First-principles data

cubic V<sub>2</sub>TiO<sub>4</sub> in Fd-3m, start: r²SCAN
functional: spin-polarised G₀W₀@r2SCAN (with PBEsol+U's spin-orbit coupling added)
band gap by G0W0 from r2SCAN with spin-orbit coupling: 1.22 eV
splitting of the conduction edge between the spins by G0W0 from r2SCAN with spin-orbit coupling: 0.00 eV
margin from the conduction edge up to the lowest empty d level by G0W0 from r2SCAN with spin-orbit coupling: 0.00 eV